First-principles data

crystal  space group  system  theory  remark  result
GaHf₃O  No. 63  -  PBEsol  -  D(E) averaged from about 0.4 eV below to about 0.4 eV above EF 0.509 states/eV per atom
Mg₁₇Ba₂  No. 166  neutral vacant Ba site (VBa), in the barium-rich limit, using a cell of 38 atoms  vdW-DF-cx  doubtful: it includes the strain energy of another functional's geometry  ΔEf 3.24 eV
Hf₂CN₄  No. 164  (11-20) slab, thickness t = 3.5 Å  mTASK  -  CBM depth below vacuum 1.52 eV
AlAgSTe  No. 24  Br-for-Te substitution (BrTe), 1/8 substitution  r²SCAN-L  doubtful: it includes the strain energy of another functional's geometry  energy of substitution 0.76 eV
Ga₄In₂Te₃S₃  -  I-for-Te substitution (ITe) (next to 3 Ga) in a sheet, 1/9 substitution  r²SCAN+D3(BJ)  doubtful  E_vac − EF 4.05 eV
Pt₂NiCo₅Fe₆  No. 38  -  EAM (force field)  -  polycrystalline transverse sound velocity 2.565 km s⁻¹; Debye temperature derived from elastic moduli 380.2 K
PdCo₂Sc₃  No. 123  Ni-for-Co substitution (NiCo), 1/8 substitution  r²SCAN+rVV10  -  D(E) averaged from about 0.4 eV below to about 0.4 eV above EF 0.398 states/eV per atom; spin polarisation near the Fermi level 37.31 %; total magnetic moment per cell 4.382 Bohr magnetons; max. atomic spin moment ms 1.330 Bohr magnetons
Hg₂CdS₃  No. 5  neutral vacant Hg site (VHg), vs. pure elements, 24 atoms/cell  PET-OMat-S (machine-learned potential)  doubtful: it includes the strain energy of another functional's geometry  ΔEf 1.62 eV